TaNb12In3 in Pmmm, (011) surface; r2SCAN; specific surface energy 2.2 J m⁻²
Sr4BiAsO in I4mm, (101) surface; r2SCAN+rVV10; specific surface energy 0.8 J m⁻²
Pa2Co6B in Fm-3m, (110) surface; r2SCAN; specific surface energy 2.2 J m⁻²
Ni3RhGa4 in R3, (11-23) surface, no spin; r2SCAN; specific surface energy 1.6 J m⁻²
(321) A15 Mo₃Ge surface in Pm3̄n; r2SCAN; specific surface energy 2.7 J m⁻²
(100) La₃NS₃ surface in Pnma; r2SCAN; specific surface energy 0.5 J m⁻²
Ba₂YbNbO₆ (barium ytterbium niobate) in Fm3̄m, (100) slab; r2SCAN; specific surface energy 1.1 J m⁻²
(131) intermetallic SrLa₅Bi₆ surface in C2/m; r2SCAN+rVV10; specific surface energy 0.6 J m⁻²
(011) CuSiON surface in Pmc2₁; r2SCAN (remark: may be polar); specific surface energy 1.8 J m⁻²
barium zirconium ruthenium oxide (Ba₃ZrRu₂O₉) in P6₃/mmc, (202̄1) slab; r2SCAN; specific surface energy 1.3 J m⁻²
Fe13Si2 in P-1, (01-1) surface; r2SCAN; specific surface energy 2.5 J m⁻²
Mg5Zn6 in Cmmm, (111) surface; r2SCAN; specific surface energy 0.8 J m⁻²
thulium sulfide (Tm₄S₃) in Cmmm, (010) slab; r2SCAN; specific surface energy 0.8 J m⁻²
AlF₃ (aluminium trifluoride) in Pm3̄m, (211) slab; r2SCAN+rVV10; specific surface energy 1.2 J m⁻²
PaPt2Al in Fm-3m, (331) surface; r2SCAN (remark: perhaps lowered by a distortion); specific surface energy 1.1 J m⁻²
Ti(CO₃)₂ (titanium(IV) carbonate) in P2₁/c, (102) slab; r2SCAN (remark: perhaps lowered by a distortion); specific surface energy 0.7 J m⁻²
holmium platinum boride (HoPt₄B) in P6/mmm, (101̄0) slab; r2SCAN; specific surface energy 1.6 J m⁻²
scandium titanium nitride (ScTi₄N₅) in C2/m, (101) slab; r2SCAN; specific surface energy 1.5 J m⁻²
(201) FeSi-type manganese silicide surface; r2SCAN; specific surface energy 1.9 J m⁻²
(0001) La₂SeS₂ surface in P3̄m1; r2SCAN+rVV10; specific surface energy 0.6 J m⁻²
hafnium zinc nitride (Hf₂ZnN) in Cmcm, (130) slab; r2SCAN; specific surface energy 1.9 J m⁻²
actinium nitride (Ac₃N₂) in R3̄m, (011̄5) slab; r2SCAN; specific surface energy 0.5 J m⁻²
lithium neodymium antimonide (LiNdSb₂) in P4/nmm, (103) slab; r2SCAN; specific surface energy 0.8 J m⁻²
MnNiAl2 in P4/mmm, (101) surface; r2SCAN; specific surface energy 1.9 J m⁻²
Nb2Co in I4/mcm, (332) surface, no spin; r2SCAN; specific surface energy 2.7 J m⁻²
(101̄1) 2H-calcium digermanide surface; r2SCAN; specific surface energy 0.8 J m⁻²
rubidium aluminum titanium oxide (RbAlTi₃O₈) in Cm, (201̄) slab; r2SCAN (remark: may be polar); specific surface energy 1.3 J m⁻²
(021) orthorhombic barium vanadium trisulfide surface in Cmc2₁; r2SCAN (remark: may be polar); specific surface energy 0.4 J m⁻²
ZnTe in F-43m, (100) surface; r2SCAN; specific surface energy 0.5 J m⁻² [measured: ZnTe (F-43m): surface energy = 0.56 J/m² ((110) face, fracture energy, fracture experiments)]
(111̄) Ag₂Ga₂Se₃S surface in C2; r2SCAN; specific surface energy 0.4 J m⁻²
(010) intermetallic HoPt₄ surface in Cmmm; r2SCAN; specific surface energy 1.8 J m⁻²
(101̄4) calcite-type indium(III) borate surface in R3̄c; r2SCAN+rVV10; specific surface energy 1.1 J m⁻²